ZnSe(111)A/BaS3(100) junction / r2SCAN+rVV10 / shortest distance across 2.38 Å
Im-3m Mo(110) on Pm-3m NiAl(110) / r2SCAN+rVV10 / work of separation 4.29 J/m² / shortest distance across 2.58 Å / contact potential -0.418 eV
ZnSe(110) on AlAs(110) / r2SCAN+rVV10 with HSE06 band edges / valence offset (film less substrate) -0.535 eV / conduction offset (film less substrate) -0.173 eV [experiment: the interface of ZnSe with AlAs: valence band offset 0.4 eV (AlAs's edge is the higher)]
In0.3125Ga0.6875As0.0625Sb0.9375/In0.1875Al0.625Ga0.1875As0.25Sb0.75 heterojunction on GaSb(001) / HSE06 + SOC / electron barrier from the first layer into the second 0.497 eV / hole barrier from the first layer into the second 0.468 eV / computed first layer's gap 0.311 eV / computed second layer's gap 1.28 eV
TiO2(100) (P42/mnm) on HfSiO4(110), coincidence cell 2 / r2SCAN+rVV10 with HSE06 band edges / valence offset (film less substrate) 0.828 eV / conduction offset (film less substrate) -3.09 eV
P-6m2 MoP(10-10) on Fm-3m KCl(100) / r2SCAN+rVV10 / shortest distance across 3.69 Å / interface dipole 0.375 eV
Si(110) on Cu2GeS3(010) / r2SCAN+rVV10 with HSE06 band edges / valence offset (film less substrate) 0.249 eV / conduction offset (film less substrate) 0.135 eV
AgCl(110)/tetragonal PbTiO3(100) junction / r2SCAN+rVV10 / work of separation 0.916 J/m² / shortest distance across 2.45 Å / interface dipole 0.619 eV